Computed values

DFT-PBEsol predicts that Cr at the Mn position (Cr<sub>Mn</sub>) in full-Heusler MnCo<sub>2</sub>Ge (25% Cr substitution) has a near-Fermi-level density of states (DOS, window half-width ≈ 0.4 eV) of 0.499 states/eV per atom, a spin polarization ratio near the Fermi energy of 63.58 %, a net spin magnetic moment per cell of 19 μB and a maximum local spin moment of 2.996 μB.